Simulation summary

AM05 run on Fe2ZnGa [I4/mmm] finished: DOS near EF (about ±0.4 eV) = 0.676 states/eV per atom, maximum site-projected spin moment = 2.274 μ_B
rev-vdW-DF2 run on Ge5Te6 [R-3m], ε_biax = -1% in the (0001) plane finished: DOS near EF (about ±0.4 eV) = 0.501 states/eV per atom, E_strained − E_unstrained = 1.015 meV/atom, half-trace of the in-plane stress tensor (compression negative) = -0.731 GPa
r2SCAN run on ScNb3Co8 [R3m] (remark: doubtful: a missing or small moment may come from starting with too little spin, or none) finished: DOS near EF (about ±0.4 eV) = 1.311 states/eV per atom
r2SCAN run on MgHg5Se6 [R32], on the lattice of MgPb5Se6 finished: DOS near EF (about ±0.4 eV) = 0.281 states/eV per atom
r2SCAN run on Pt3AuSn8 [R-3], at 6 gigapascals finished: DOS near EF (about ±0.4 eV) = 0.456 states/eV per atom
PBEsol run on UAuSb2 [P4/nmm], +3% biaxial strain in (001), no Poisson relaxation finished: DOS near EF (about ±0.4 eV) = 1.739 states/eV per atom, half-trace of the in-plane stress tensor (compression negative) = 5.529 GPa
PBEsol run on Zn3CdHfO6 [R3m] finished: DOS near EF (about ±0.4 eV) = 0.267 states/eV per atom
MS-PBEl run on ordered V3Al0.5Ga0.5 [P-4m2], ε_biax = -1% in the (001) plane finished: DOS near EF (about ±0.4 eV) = 1.266 states/eV per atom, spin polarization around the Fermi energy = -9.29 %, maximum site-projected spin moment = 0.476 μ_B
HISS run on In7Pb5 [Pmm2], +2.25% biaxial strain in (001), no Poisson relaxation finished: DOS near EF (about ±0.4 eV) = 0.417 states/eV per atom, half-trace of the in-plane stress tensor (compression negative) = 1.858 GPa
LDA run on Mo3GaC2 [P63/mmc] finished: DOS near EF (about ±0.4 eV) = 0.685 states/eV per atom
rVV10 run on RhMnNi2Se8 [C2/m], at 2 gigapascals (remark: not the ground state) finished: DOS near EF (about ±0.4 eV) = 0.478 states/eV per atom, spin polarization around the Fermi energy = -9.17 %, maximum site-projected spin moment = 2.780 μ_B
r2SCAN+SOC run on Y3ScGa2Se6 [Cm], +1.6% biaxial strain in (100), no Poisson relaxation finished: DOS near EF (about ±0.4 eV) = 0.469 states/eV per atom